Computed values

| Compound | Symmetry | Case | measured | Theory | Calculated bandgap energy [eV] |
|---|---|---|---|---|---|
| BaCaAg₂Sn₂ | Imm2 | - | - | mBEEF | 0.00 |
| GeSb₂S₂Te₂ | R3m | - | - | HSE06 | 0.15 |
| K₂HfCl₂I₄ | C2/m | -2.4% axial strain in the [001] direction | - | PBEsol | 2.00 |
| cubic Laves phase LaIr₂ | - | at the lattice parameters of NdIr₂ | unstrained LaIr2 (Fd-3m): band gap 0 eV (a metal, no gap) | PBEsol | 0.00 |
| BaCd₂Sb | P4mm | at the lattice parameters of BaIn₂Sb | - | PBEsol | 0.00 |
| ZnPtH₆ | R3̄ | - | - | rSCAN | 0.47 |
| MoAlB4 | P6/mmm | -2.4% uniaxial strain along [1-100] | - | HSE06 | 0.00 |
| WV₃N₄ | Pmm2 | - | - | optB88-vdW | 0.00 |
| Cd₃PBrI₂ | Pm | +1.5% strain along [010], no Poisson relaxation | - | DSH | 2.92 |
| TeOBr₂I₂ | C2/m | - | - | HSE06 | 0.00 |
| SnSi₇ | I4̄2m | -3% (001) biaxial strain, out-of-plane dimension fixed | - | HSE03 | 0.58 |
| InGaAl₂P₄ | P4̄m2 | - | - | r²SCAN0 | 3.10 |